Ba4Ag2N, (010) film, about 12 Å thick (on the ordered crystal's own axes), with Pb for the outermost Ba by HISS → work function φ 3.0 eV
(010)-oriented orthorhombic Fe5Ir surface (No. 65), film thickness 17.3 Å by HSE06 hybrid DFT → work function φ 3.2 eV
Mg2YAs2, (11-20) film, about 11 Å thick (on the ordered crystal's own axes) by HSE06 hybrid DFT → work function φ 3.3 eV
orthorhombic manganese aluminum (MnAl) (No. 51), (100) surface, film thickness 8.5 Å by HSE06 hybrid DFT (remark: doubtful) → work function φ 4.7 eV
YCr6Ge6 (P6/mmm), (10-11) surface, 7.7 Å film by DFT (PBEsol) (remark: doubtful) → work function φ 4.6 eV
(110)-oriented tetragonal Nb3Ta2Zr surface (No. 123), film thickness 7.0 Å by DFT (PBEsol) → work function φ 4.7 eV
(010)-oriented orthorhombic Cu2Ti surface (No. 63), film thickness 6.8 Å by HSE06 hybrid DFT → work function φ 4.4 eV
(110)-oriented tetragonal Ni8P surface (No. 139), film thickness 10.3 Å by r2SCAN meta-GGA (remark: doubtful) → work function φ 4.9 eV
(101)-oriented tetragonal ErGa4V2 surface (No. 139), film thickness 4.0 Å by r2SCAN meta-GGA → work function φ 4.7 eV
(10-10)-oriented trigonal Co3HfZr2 surface (No. 164), film thickness 11.5 Å by DFT (PBEsol) → work function φ 3.7 eV
(110)-oriented cubic MgPd2Zr surface (No. 225), film thickness 6.9 Å by r2SCAN meta-GGA → work function φ 4.0 eV
V4Mo3 (R-3m), (0001) surface, 18.6 Å film by r2SCAN meta-GGA → work function φ 3.9 eV
(001)-oriented orthorhombic AgSeY2 surface (No. 63), film thickness 6.2 Å by MS-PBEl → work function φ 2.9 eV
(001)-oriented monoclinic Au3Sn2Sr surface (No. 12), film thickness 13.2 Å by DFT (PBEsol) → work function φ 3.6 eV
(110)-oriented cubic BaCd surface (No. 221), film thickness 14.7 Å by r2SCAN meta-GGA → work function φ 2.5 eV
(100)-oriented tetragonal GeZr2 surface (No. 129), film thickness 9.8 Å by r2SCAN+rVV10 → work function φ 3.7 eV
AgIn5, (010)-oriented slab, ~13 Å thick by HSE06 hybrid DFT (remark: doubtful) → work function φ 4.2 eV
(11-20)-oriented hexagonal Mn3N surface (No. 187), film thickness 5.1 Å by DFT (PBEsol) (remark: doubtful) → work function φ 4.1 eV
PtAl4Ge, (101) film, about 14 Å thick (on the ordered crystal's own axes) by v2-sregTM → work function φ 4.0 eV
(110)-oriented tetragonal Fe5NiPd2Pt2 surface (No. 99), film thickness 7.5 Å by DFT (PBEsol) → work function φ 4.9 eV
(100)-oriented tetragonal InPd2Pu2 surface (No. 127), film thickness 11.1 Å by DFT-LDA (remark: not the ground state) → work function φ 3.4 eV
(11-20)-oriented trigonal AgIn3La2 surface (No. 156), film thickness 9.8 Å by DFT-LDA → work function φ 3.9 eV
(001)-oriented monoclinic La8PdSn2 surface (No. 12), film thickness 6.4 Å by HSE06 hybrid DFT → work function φ 3.1 eV
Sr3PdCu (P21/m), (100) surface, 14.1 Å film by DFT-LDA → work function φ 2.4 eV
CuO4Sn3, substitutional phosphorus on the oxygen site (next to 4 Sn) in a sheet, site fraction 1/16 by HSE06 hybrid DFT (remark: doubtful) → work function φ 5.1 eV
Mo3NbS8, freestanding sheet by optB88-vdW → work function φ 6.1 eV
Pt3AuZn4 (P4/mmm), (110) surface, 4.0 Å film by WC → work function φ 4.5 eV
As2BaIr, (001)-oriented slab, roughly 11 angstroms thick, using the ordered phase's crystallographic axes, outermost iridium atoms replaced by cobalt by r2SCAN meta-GGA → work function φ 3.2 eV
atokite (Pd3Sn), (311) surface, film thickness 7.2 Å by EV93 → work function φ 3.9 eV
ScAgGa (P-62m), (10-10) surface, 6.4 Å film by DFT (PBEsol) → work function φ 4.0 eV
(101)-oriented tetragonal Co3Ga2V surface (No. 123), film thickness 10.4 Å by HSE06 hybrid DFT → work function φ 3.9 eV
(010)-oriented monoclinic Cu2SiTe3 surface (No. 9), film thickness 18.7 Å by mBEEF (remark: doubtful) → work function φ 5.1 eV